bare cubic TaN(100), distorted, tetraisopropoxohafnium adsorbed, 1.54 nm² supercell
functional: r²SCAN+rVV10
remark: the ideal slab's distortion is peculiar to this cell
minimum Hf(molecule)–N(surface) distance: 2.18 Å
minimum O(molecule)–Ta(surface) distance: 2.11 Å
maximum Hf-O bond strain in the molecule on adsorption: 16 %
net Bader charge on the adsorbed molecule: -0.58 e

clean Mo(110) surface, reaction [C8H17O3P]H* + MoCl5 → [C8H17O3P]MoCl4* + HCl at a full inhibitor layer of octylphosphonic acid (bound by OctPO3H2 → PC8H18O3* + ½ H2; 5.9 per nm²), less one molecule per cell,, 1.54 nm² supercell
functional: rev-vdW-DF2//r²SCAN+rVV10
remark: not checked against measurements; the reference layer relaxed to a lower form
reaction energy including product desorption, relative to the separated reactants: 0.71 eV

amorphous MoO3 with 4.1 OH/nm² (model of the native oxide on Mo), reaction O-H* + Hf(NMe2)4 → O-Hf(NMe2)3* + HNMe2 (Hf(NMe2)4 = tetrakis(dimethylamido)hafnium) at a full inhibitor layer of bis(dimethylamino)dimethylsilane (bound by SiMe2(NMe2)2 + H* → SiC4H12N* + C2H7N; 2.0 per nm²), less one molecule per cell,, in-plane cell area 1.46 nm², pressure of the gas 10 Pa
functional: transition-state theory on HSE06-D3(BJ)//r²SCAN+rVV10
remark: not checked against measurements; its electronic state is in doubt; one patch of a glass that a learned potential made; with estimated vibrations
Ea,des of the gaseous product at 250 °C (Arrhenius): 0.99 eV
log10[k_des(product) (s⁻¹)] at 250 °C: 9.2

bare Cu(111), reaction [C3H2N2]H* + HfCl4 → [C3H2N2]HfCl3* + HCl at a full inhibitor layer of imidazole (bound by imidazole → C3H3N2* + ½ H2; 6.1 per nm²), 1.48 nm² cell, gas at 10 Pa
functional: transition-state theory on optB88-vdW//r²SCAN+rVV10
remark: not checked against measurements; with estimated vibrations
log10 of the site-normalized net reaction rate in s⁻¹ at 150 °C, with competing channels neglected: -20.1
log10 of the site-normalized net reaction rate in s⁻¹ at 250 °C, with competing channels neglected: -16.2
log10 of the site-normalized net reaction rate in s⁻¹ at 350 °C, with competing channels neglected: -13.6

bare TiN(100) surface, reaction C2F3O2* → CF3* + CO2 at a full inhibitor layer of CF3COOH (bound by CF3COOH → C2O2F3* + ½ H2; 5.6 per nm²), 1.78 nm² supercell
functional: transition-state theory on optB88-vdW//r²SCAN+rVV10
remark: r2SCAN+rVV10 missed its lab check on layers' densities and losses; a higher saddle may lie on the way; faster ways of decomposing weren't searched; the loss may only thin the layer; with estimated vibrations
log10 of the site-normalized net reaction rate in s⁻¹ at 150 °C, with competing channels neglected: -19.5
log10 of the site-normalized net reaction rate in s⁻¹ at 250 °C, with competing channels neglected: -13.3
log10 of the site-normalized net reaction rate in s⁻¹ at 350 °C, with competing channels neglected: -9.0
log10 of the site-normalized net reaction rate in s⁻¹ at 450 °C, with competing channels neglected: -5.9

amorphous HfO2 with 6.7×10¹⁴ OH/cm², reaction [C6H4N3]* + Hf(NMe2)4 → NMe2* + [C6H4N3]Hf(NMe2)3* (Hf(NMe2)4 = tetrakis(dimethylamido)hafnium) at a full inhibitor layer of benzotriazole (bound by benzotriazole + OH* → C6H4N3* + H2O; 4.2 per nm²), less one molecule per cell,, in-plane cell area 1.19 nm², pressure of the gas 10 Pa
functional: transition-state theory on r²SCAN+rVV10
remark: not checked against measurements; from a constrained structure, not a true saddle; in the adsorbed product the ligand only bridges to the surface; one patch of a glass that a learned potential made; the product can fall back, so it assumes a further step that takes 1 s; the top is only an upper limit; the top may be a constrained point on the way into the layer; the top of the way in, as none of the reaction's own was located; with estimated vibrations
log10 of the site-normalized net reaction rate in s⁻¹ at 150 °C, with competing channels neglected: -10.8
log10 of the site-normalized net reaction rate in s⁻¹ at 250 °C, with competing channels neglected: -11.8
log10 of the site-normalized net reaction rate in s⁻¹ at 350 °C, with competing channels neglected: -13.3

amorphous Si3N4 with 4.3 NH2 and 4.3 NH per nm², reaction C9H22NO3Si* → C9H20O3Si + NH2* at a full inhibitor layer of (3-aminopropyl)triethoxysilane (bound by APTES → SiC9H22NO3* + H*; 1.7 per nm²), 1.16 nm² cell
functional: HSE06-D3(BJ)//r²SCAN+rVV10
remark: r2SCAN+rVV10 missed its lab check on layers' densities and losses; its edge-sharing tetrahedra may be unusually reactive; one patch of a glass that a learned potential made; the slab has a lower form
activation energy barrier: 2.94 eV
reaction energy before product desorption: 0.64 eV
ΔEr (gaseous product desorbed): 1.89 eV
product desorption energy: 1.25 eV

amorphous SiO2 with 4.1×10¹⁴ OH/cm², reaction O-H* + Co(iPr-amd)2 → O-Co(iPr-amd)* + HiPr-amd (Co(iPr-amd)2 = bis(N,N'-diisopropylacetamidinato)cobalt) at a full inhibitor layer of (dimethylamino)trimethylsilane (bound by SiMe3(NMe2) + H* → SiC3H9* + C2H7N; 2.8 per nm²), less one molecule per cell,, in-plane cell area 1.45 nm², pressure of the gas 10 Pa
functional: transition-state theory on rev-vdW-DF2//r²SCAN+rVV10
remark: not checked against measurements; one patch of a glass that a learned potential made; the slab has a lower form; with estimated vibrations
log10 of the site-normalized net reaction rate in s⁻¹ at 150 °C, with competing channels neglected: -3.6
log10 of the site-normalized net reaction rate in s⁻¹ at 250 °C, with competing channels neglected: -3.9
log10 of the site-normalized net reaction rate in s⁻¹ at 350 °C, with competing channels neglected: -4.0